Q: What does DFT (r2SCAN) give for the (As_Ga + Vac_Ga) complex in gallium arsenide (GaAs) (total spin moment of 0 μB in the -1 charge state and 1 μB in the -2 charge state)?
A: The generalised configuration coordinate offset ΔQ between the -1 and -2 charge states is 2.09 amu^½ Å and the largest single-atom relaxation between charge states -1 and -2 is 0.10 Å.